Calculated properties

With rev-vdW-DF2, we obtain for a 4-atom Ni cluster on bare wurtzite ZnO(10-10) (lowest form found, unreacted with the surface) (remark: the same calculation in r2SCAN+rVV10 missed its lab check; the program warned about an electronic state; a cluster changed between flat and heaped in this method; the flat form isn't level) a cohesive energy per atom of the adsorbed cluster, including its bonding to the surface, vs. free atoms (positive = bound) of 3.33 eV.